Simulation summary

* ZrSn$_2$PtS$_8$ (P3m1, #156): rev-vdW-DF2 hole effective mass m$_h$* harmonically averaged over directions 1.730 m_e
* K$_5$AgAs$_2$ (R$\bar{3}$m, #166), lattice parameters set to Rb$_5$AgAs$_2$ values: DFT-HSE06 (remark: doubtful) hole effective mass m$_h$* harmonically averaged over directions 1.062 m_e
* wurtzite CdS (P6$_3$mc, #186), (10$\bar{1}$0) in-plane biaxial strain of +2%: DFT-PBEsol hole effective mass m$_h$* harmonically averaged over directions 0.313 m_e, strain energy per atom 4.558 meV atom⁻¹, mean biaxial stress (tension positive) 1.621 GPa; vs expt.: unstrained CdS (P63mc): hole mass 0.8 m_e (300 K)
* delafossite ScCuO2 (R-3m), +1.5% biaxial strain in the (11-20) plane: DFT-PBEsol (remark: doubtful) hole effective mass m$_h$* harmonically averaged over directions 0.925 m_e
* SrMn$_2$F$_6$ (P$\bar{3}$1m, #162): DFT-PBEsol (remark: doubtful) hole effective mass m$_h$* harmonically averaged over directions 5.451 m_e
* cubic NaNbO$_3$: DFT-r2SCAN (remark: doubtful) hole effective mass m$_h$* harmonically averaged over directions 1.591 m_e
* Na$_2$AuCoO$_4$ (Pm, #6): DFT-r2SCAN hole effective mass m$_h$* harmonically averaged over directions 4.862 m_e, highest spin moment of any atom 1.678 Bohr magnetons
* ZrMo$_2$Se$_8$ (P$\bar{3}$m1, #164): TPSS (remark: doubtful: the gap is so narrow that the bands may be inverted) hole effective mass m$_h$* harmonically averaged over directions 0.486 m_e
* Cs$_2$KIrO$_6$ (Fm$\bar{3}$m, #225): DFT-r2SCAN (remark: doubtful) hole effective mass m$_h$* harmonically averaged over directions 5.375 m_e
* K$_3$AsS$_4$ (I$\bar{4}$3m, #217), lattice parameters set to Rb$_3$AsS$_4$ values: DFT (LDA) hole effective mass m$_h$* harmonically averaged over directions 1.451 m_e
* Ba$_2$InGaO$_5$ (Cm, #8), (001) in-plane biaxial strain of +1%, no out-of-plane cell relaxation: mBJ hole effective mass m$_h$* harmonically averaged over directions 3.944 m_e
* InGaS3 (P61), at 1.5 GPa: DFT-r2SCAN (remark: doubtful: two programs disagree under PBEsol) hole effective mass m$_h$* harmonically averaged over directions 2.800 m_e
* Y$_2$SeO$_6$ (I$\bar{4}$2m, #121), (110) in-plane biaxial strain of -3%: AM05 (remark: doubtful) hole effective mass m$_h$* harmonically averaged over directions 1.786 m_e
* Rb$_2$Ag$_2$HfSe$_4$ (C222, #21): rMS-RPBEl hole effective mass m$_h$* harmonically averaged over directions 0.738 m_e
* Mg$_2$Sc$_2$S$_3$Te$_2$ (P$\bar{3}$m1, #164): r2SCAN+D3(BJ) hole effective mass m$_h$* harmonically averaged over directions 3.477 m_e
* LiAuH2S2 (Pm): optB86b-vdW hole effective mass m$_h$* harmonically averaged over directions 0.373 m_e